Computed values

We ran DFT (r2SCAN) on HfO2, polar orthorhombic phase (Pca21) ((011) thin film under +1% biaxial strain) (remark: not checked against measurements) and found that its average clamped static dielectric constant is 22.6, its static dielectric constant perpendicular to the film plane at constant strain is 23.4, its tr(ε_∞)/3 is 4.70, its static relative permittivity ε_r along the long axis a at constant strain is 19.9, its clamped static relative permittivity along b is 24.6 and its ε_cc(0) at fixed strain, c being the polar axis is 23.4.
When monoclinic ZrO2, space group P21/c, with Al on 3.12% and Ta on 3.12% of cation sites (relaxed lattice parameters and positions (zero stress), one Zr30AlTaO64 SQS, no configurational averaging) is calculated with hybrid DFT (HSE06), the average clamped static dielectric constant is 19.6, the smallest principal component of the clamped static dielectric tensor is 16.5, the middle eigenvalue of the static dielectric tensor at fixed strain is 20.2 and the largest principal low-frequency dielectric constant, clamped (fixed strain) is 21.9.
We ran r2SCAN+rVV10 with PBEsol's Born charges and ε∞ on TiO2 (rutile) ((100) film strained 50% of the way to the lattice of MoO2, space group Pnnm, the ideal rutile cell's axes, single domain at 0 K and fixed strain) (remark: this method missed its lab check; undoped rutile TiO2 comes out much too soft) and found that its isotropic average of the static dielectric tensor is 221, its static ε_r perpendicular to the film surface is 167, its static relative permittivity along the a axis is 167, its static dielectric constant along b is 264 and its static dielectric constant along c is 232.
We ran DFT (PBEsol) on the RP-type layered perovskite Ca3Zr2O7 ((001) film at -2% biaxial strain, space group Cmc21, the ideal Ruddlesden-Popper cell's axes a ≤ b, single domain at 0 K and fixed strain) (remark: not checked against measurements) and found that its isotropic average of the static dielectric tensor is 28.3, its static ε_r perpendicular to the film surface is 30.3, its static relative permittivity along the a axis is 27.2, its static dielectric constant along b is 27.2 and its static dielectric constant along c is 30.3.